Computed values

Cs2TiSb2S6 (P-3) was studied in HSE06, where its theoretical minimum vertical gap between the valence and conduction bands equals 1.93 eV.
Within r²SCAN+rVV10, CrS (I4/mmm) is found to have a magnetic moment per atom of 0.0 μB/atom.